Simulation summary

Task: estimate the DFT (PBEsol) result for ordered Mo₀.₂₅W₀.₇₅ (space group Fm-3m) (biaxial ε_∥ = -1%, (001) plane) (remark: doubtful: the k-mesh, or the interpolation on it, may be too coarse).
Answer: density of states within about 0.2 eV of the Fermi level 0.509 states/eV per atom and mean Fermi velocity 5.423 10⁵ m/s